When the jump of one host Pd atom into a neighboring Pd vacancy in hexagonal Pd2Si (space group #189) (migration path within the Pd 3f sublattice, length 2.97 Å, fractional vector [0.26, -0.26, 0]) is calculated with PBEsol (remark: not checked against measurements; the crystal distorts easily, so it may depend on the cell; may depend on the cell's size), the migration energy Em is 2.54 eV.

When the jump of one host Lu atom into a neighboring Lu vacancy in LuSi (space group Cmcm) (3.75 Å jump with fractional vector 0, 0, -1) is calculated with r²SCAN (remark: not checked against measurements), the migration energy Em is 3.46 eV.

We ran PBEsol on the jump of one solute Zn atom into a neighboring Rh vacancy in cubic Rh (space group #225) (hop length 2.69 Å, hop vector (0, 0.5, 0.5) in units of the lattice vectors a, b, c) (remark: not checked against measurements) and found that its migration energy Em is 0.70 eV.

We ran PBEsol on the jump of one host Al atom into a neighboring Al vacancy in orthorhombic ZrAl (space group #63) (hop length 2.64 Å, hop vector (0, -0.14, 0.5) in units of the lattice vectors a, b, c) (remark: not checked against measurements; not relaxed in its magnetic state) and found that its migration energy Em is 0.95 eV.

When the jump of one solute Nb atom into a neighboring Ru vacancy in hexagonal Ru (space group #194) (hop length 2.7 Å, hop vector (1, 1, 0) in units of the lattice vectors a, b, c) is calculated with r²SCAN (remark: not checked against measurements), the migration energy Em is 1.45 eV.

We ran r²SCAN on the jump of one solute Co atom into a neighboring Ta vacancy in Ta (space group Im-3m) (2.86 Å jump with fractional vector 0.5, 0.5, 0.5) (remark: not checked against measurements) and found that its migration energy Em is 1.03 eV.

We ran r²SCAN on the jump of one host Si atom into a neighboring Si vacancy in tetragonal W5Si3 (space group #140) (3.79 Å hop from Si 4a to Si 8h, jump vector (0.33, -0.17, -0.25) in fractional coordinates) (remark: not checked against measurements) and found that its migration energy Em is 5.04 eV and its reverse migration barrier is 5.79 eV.

When the jump of one solute Hf atom into a neighboring W vacancy in cubic W (space group #229) (hop length 2.74 Å, hop vector (0.5, 0.5, 0.5) in units of the lattice vectors a, b, c) is calculated with r²SCAN (remark: not checked against measurements), the migration energy Em is 1.28 eV.

When the jump of one host Au atom into a neighboring Au vacancy in cubic Au (space group #225) (hop length 2.92 Å, hop vector (0, 0.5, 0.5) in units of the lattice vectors a, b, c) is calculated with RPBE (remark: not checked against measurements), the migration energy Em is 0.47 eV.

When the jump of one solute Mg atom into a neighboring Ag vacancy in cubic Ag (space group #225) (hop length 2.9 Å, hop vector (0, 0.5, 0.5) in units of the lattice vectors a, b, c) is calculated with RPBE (remark: not checked against measurements), the migration energy Em is 0.39 eV.

We ran r²SCAN on the jump of one host Ni atom into a neighboring Ni vacancy in orthorhombic Ni2Si (space group #62) (Ni(4c) → equivalent Ni(4c), d = 2.54 Å, jump vector (-0.5, 0, -0.09) in units of a, b, c, nearest neighbor Si at 2.32 Å) (remark: not checked against measurements) and found that its migration energy Em is 1.40 eV.

We ran r²SCAN on the jump of one host Al atom into a neighboring Al vacancy in hexagonal Al3Y (space group #194) (hop length 2.74 Å, hop vector (-0.43, -0.43, 0) in units of the lattice vectors a, b, c) (remark: not checked against measurements) and found that its migration energy Em is 0.50 eV.